{"formula": "monoclinic intermetallic PdAu(001) surface", "sg": "P2/m", "case": "4.6 Å slab", "xc": "SevenNet-0 (machine-learned potential)", "surface energy [J/m²]": 1.03}
{"formula": "TiSSe", "case": "As_S defect in a sheet, As doping level: 25%", "xc": "DFT-PBEsol", "remark": "doubtful: the average over energy may be far from the value at the Fermi level itself, and can even change the other way", "density of states within about 0.4 eV of the Fermi level [states/eV per atom]": 0.318}
{"formula": "titanium disilicide", "case": "(001) surface slab, ~8 Å thick, outermost Ti replaced by Zr", "xc": "DFT-PBEsol", "density of states within about 0.2 eV of the Fermi level [states/eV per atom]": 0.534}
{"formula": "L10 NiPt", "sg": "P4/mmm", "case": "(110) surface, 11.5 Å film", "xc": "DFT-PBE", "density of states within about 0.2 eV of the Fermi level [states/eV per atom]": 1.495, "spin polarisation near the Fermi level [%]": -57.07, "largest spin moment on one atom [μB]": 0.847}